Within r2SCAN meta-GGA, Hf₂Sn₃O₁₀ in Cmmm is found to have a high-frequency dielectric constant ε∞ (r2SCAN) of 4.21.

Experimentally, Y2S3 (monoclinic, P21/m) has a band gap of 2.58 eV. Within r2SCAN+rVV10, Y2S3 in Fddd is found to have a theoretical band gap Eg of 2.11 eV.

Within r2SCANh, K₁₅N₁₆O₁₆ClF₃₂ in P1 is found to have a ΔEf of -1.36 eV atom⁻¹.

VNiPt₂ in I4/mmm was studied in r2SCAN meta-GGA, where its cell volume per atom equals 13.6 A^3/atom.

The (0001) surface of NaPrTe₂ in R-3m was studied in band alignment in G0W0 (on r2SCAN's bands) (remark: about 1.4 eV more on a face of like energy; 4f levels left out), where its IP (G0W0) equals 4.44 eV and its G0W0 electron affinity of the most stable surface equals 2.07 eV.

Within r2SCAN+U+rVV10, the (13-1) surface of CuNi₂(PO₄)₂ in P2₁/c is found to have a specific surface energy of 0.97 J m-2.

Sc₃₇Si₃₀S₇ in Immm was studied in r2SCAN meta-GGA, where its K0 equals 104 GPa.

BiCuO₂ in C2/c was studied in r2SCAN+U+rVV10, where its magnetic moment per atom equals 0.00 μB/atom.